DFT results

Task: estimate the PBE0@PBE result for ZrGeSi2O8 in P2/m (biaxially strained by +2% in the (100) plane, cell otherwise fixed).
Answer: calculated energy band gap 4.1 eV

Q: What does PET-OMat-S (machine-learned potential) give for HfTi2N3 in Immm (remark: without LO-TO splitting)?
A: The highest optical phonon frequency at Γ is 569 1/cm.